DFT results

Formula; System; Method; Remark; Result
amorphous InGaZnO4 (cooled at 3 K/ps); "Ga atom (bonded to 4 O; 2.14 Å from the defect) at an O vacancy (charge 0; the missing O was bonded to 1 In, 1 Ga and 1 Zn; nearest metals In at 1.7 Å, Zn at 2.0 Å, Ga at 2.1 Å, Zn at 2.8 Å and Ga at 3.1 Å)"; r2SCAN; "such values missed their lab check; a learned potential made the glass; it may ionize in a larger cell"; "⁷¹Ga quadrupole coupling constant (C_Q) -16.3 MHz; asymmetry parameter η of the electric field gradient tensor 0.69"
amorphous In-Ga-Zn oxide (In:Ga:Zn = 1:3:2); "Ga atom (bonded to 4 O; 3.21 Å from the defect) at interstitial H (charge +1; as a hydroxyl; nearest metals Ga at 2.4 Å, Zn at 2.5 Å, Ga at 2.9 Å, In at 3.0 Å and In at 3.0 Å)"; HSE06 on r2SCAN geometries; "such values missed their lab check; a learned potential made the glass"; ⁷¹Ga quadrupole coupling constant (C_Q) 9.9 MHz
a-In–Ga–Zn–O with cation ratio In:Ga:Zn = 1:1:4; "Ga atom (bonded to 4 O; 3.74 Å from the defect) at interstitial H (charge -1; as H on metal; nearest metals In at 1.8 Å, Ga at 2.4 Å, Zn at 2.6 Å, Zn at 2.7 Å and Ga at 3.3 Å)"; LAK on r2SCAN geometries; "such values missed their lab check; a learned potential made the glass; usually not the lowest form at this charge"; ⁷¹Ga quadrupole coupling constant (C_Q) 9.9 MHz
a-In–Ga–Zn–O with cation ratio In:Ga:Zn = 2:1:1; "Ga atom (bonded to 4 O; 2.59 Å from the defect) at interstitial H (charge -1; as a hydroxyl; nearest metals Ga at 2.4 Å, Zn at 2.6 Å, Ga at 2.6 Å, Ga at 2.6 Å and In at 2.9 Å)"; r2SCAN; "such values missed their lab check; a learned potential made the glass; the structure isn't a minimum in HSE06; metals trap two of the electrons, and in HSE06 such forms are almost never as stable as charge +1; includes a lasting rearrangement of the glass"; "⁷¹Ga quadrupole coupling constant (C_Q) -7.5 MHz; asymmetry parameter η of the electric field gradient tensor 0.47"
a-In–Ga–Zn–O with cation ratio In:Ga:Zn = 2:1:2; "Ga atom (bonded to 4 O; 3.61 Å from the defect) at interstitial H (charge -1; as H on metal; nearest metals Zn at 1.7 Å, In at 1.8 Å, In at 2.4 Å, In at 3.1 Å and Zn at 3.6 Å)"; HSE06 on r2SCAN geometries; "such values missed their lab check; a learned potential made the glass; usually not the lowest form at this charge"; ⁷¹Ga quadrupole coupling constant (C_Q) 22.1 MHz
amorphous Ga2O3; "Ga atom (bonded to 4 O; to 5 O without the defect; 2.23 Å from the defect) at an O vacancy (charge 0; the missing O was bonded to 3 Ga; nearest metals Ga at 1.5 Å, Ga at 1.7 Å, Ga at 2.2 Å, Ga at 3.3 Å and Ga at 3.5 Å)"; HSE06 on r2SCAN geometries; "such values missed their lab check; a learned potential made the glass"; ⁷¹Ga quadrupole coupling constant (C_Q) -22.8 MHz
a-Ga-Zn-O (cation ratio Ga:Zn = 1:2); "Ga atom (bonded to 4 O; 3.08 Å from the defect) at interstitial H (charge -1; as H on metal; nearest metals Zn at 1.6 Å, Zn at 1.8 Å, Ga at 2.8 Å, Ga at 2.9 Å and Ga at 3.1 Å)"; LAK on r2SCAN geometries; "such values missed their lab check; a learned potential made the glass; usually not the lowest form at this charge"; ⁷¹Ga quadrupole coupling constant (C_Q) -13.8 MHz
a-In–Ga–Zn–O with cation ratio In:Ga:Zn = 1:4:1; "Ga atom (bonded to 5 O; 2.39 Å from the defect) at an O vacancy holding two H (charge 0; as two H on metals; the missing O was bonded to 3 Ga; nearest metals Ga at 1.8 Å, Ga at 2.0 Å, Ga at 2.4 Å, Ga at 2.8 Å and Zn at 3.2 Å)"; LAK on r2SCAN geometries; "such values missed their lab check; a learned potential made the glass"; ⁷¹Ga quadrupole coupling constant (C_Q) 20.8 MHz
amorphous Ga-Zn oxide (Ga:Zn = 1:1); "Ga atom (bonded to 5 O; 3.79 Å from the defect) at an O vacancy holding one H (charge -1; as H on metal; the missing O was bonded to 2 Ga and 2 Zn; nearest metals Ga at 1.3 Å, Zn at 1.8 Å, Zn at 2.1 Å, Zn at 3.2 Å and Zn at 3.4 Å)"; r2SCAN; "such values missed their lab check; a learned potential made the glass; metals trap two of the electrons, and in HSE06 such forms are almost never as stable as charge +1"; "⁷¹Ga quadrupole coupling constant (C_Q) 21.0 MHz; asymmetry parameter η of the electric field gradient tensor 0.16"
a-In–Ga–Zn–O with cation ratio In:Ga:Zn = 2:2:1; "Ga atom (bonded to 4 O; 3.42 Å from the defect) at interstitial H (charge +1; as a hydroxyl; nearest metals Zn at 2.4 Å, In at 2.4 Å, Zn at 2.6 Å, Ga at 2.7 Å and Zn at 2.9 Å)"; LAK on r2SCAN geometries; "such values missed their lab check; a learned potential made the glass"; ⁷¹Ga quadrupole coupling constant (C_Q) 31.3 MHz
a-In–Ga–Zn–O with cation ratio In:Ga:Zn = 1:2:1; "Ga atom (bonded to 4 O; to 5 O without the defect; 2.27 Å from the defect) at an O vacancy (charge +2; the missing O was bonded to 2 Ga and 1 Zn; nearest metals Zn at 2.2 Å, Ga at 2.3 Å, Ga at 2.3 Å, Ga at 3.0 Å and Ga at 3.2 Å)"; HSE06 on r2SCAN geometries; "such values missed their lab check; a learned potential made the glass"; ⁷¹Ga quadrupole coupling constant (C_Q) 22.1 MHz
amorphous In-Ga oxide (In:Ga = 1:1); "Ga atom (bonded to 4 O; to 5 O without the defect; 2.32 Å from the defect) at an O vacancy (charge +2; the missing O was bonded to 1 In and 3 Ga; nearest metals In at 2.0 Å, Ga at 2.3 Å, Ga at 2.5 Å, Ga at 2.6 Å and Ga at 2.9 Å)"; HSE06 on r2SCAN geometries; "such values missed their lab check; a learned potential made the glass"; ⁷¹Ga quadrupole coupling constant (C_Q) -12.1 MHz